Within HSE06 on r2SCAN+rVV10 geometries, a polar o-phase (Pca21) ZrO2 (010) film with 6 layers of metal ions and vacuum on both sides (polar axis c, with 1 H2O taken up on each face per 27 Å² cell) (remark: not checked against measurements) is found to have an energy with respect to the bulk monoclinic (P21/c) phase and isolated H2O at 0 K of 271.9 meV per cation and an E(parent bulk) − E(monoclinic P21/c bulk) of 62.7 meV per cation.